* NbMo₄SSe₉, freestanding sheet: GGA-PBEsol near-Fermi-level density of states (DOS, window half-width ≈ 0.4 eV) 0.482 states/eV per atom
* trigonal HfZr₃S₄Se₄ (P3), Sb(S) center (next to 1 Hf and 2 Zr), substituted fraction x = 1/12: r2SCAN+D3(BJ) energy of substitution 3.4 eV
* HfSiO4 (I41/amd), (110) surface, 7.0 Å film: PBE0@PBE calculated smallest valence-to-conduction band gap at the same k-point 6.863 eV
* orthorhombic TiCu₂ (Cmcm), (010)-oriented surface, film 6.8 angstroms in thickness: HSEsol calculated band gap Eg 0.0 eV
* Ag4Au4Al (Cm): GGA-PBEsol bulk modulus B0 142 GPa
* tetragonal Y₂Pd₄GaSn₃ (P4̄m2): HISS near-Fermi-level density of states (DOS, window half-width ≈ 0.4 eV) 0.388 states/eV per atom
* orthorhombic PbZrO₃ (Pbam), Sb(Pb) center (8-fold site), substituted fraction x = 1/8: GGA-PBEsol energy of substitution 1.8 eV
* orthorhombic Mg₂YPd (Cmcm), (001)-oriented surface, film 8.2 angstroms in thickness: GGA-PBEsol near-Fermi-level density of states (DOS, window half-width ≈ 0.2 eV) 0.641 states/eV per atom
* rhombohedral AlSiTe (R3̄m), freestanding sheet, 1 monolayer: LDA+SOC orientationally averaged effective hole mass (harmonic average) 2.893 m_e
* tetragonal BaSr₂CaO₄ (P4/mmm): DFT-LDA elastic-constant Debye temperature TD 434.9 K
* TaCu2Al (P4mm), Ga substituting for Al, 1 in 8: GGA-PBEsol energy of substitution 0.2 eV
* tetragonal MnIr₂Al₃ (P4/mmm), Ge(Al) center (8-fold site), substituted fraction x = 1/12: MS-B86bl near-Fermi-level density of states (DOS, window half-width ≈ 0.4 eV) 0.282 states/eV per atom, spin polarization near the Fermi level -14.77 %, net spin magnetization integrated over the cell 10.41 μ_B, maximum spin magnetic moment on a single atom 2.708 μ_B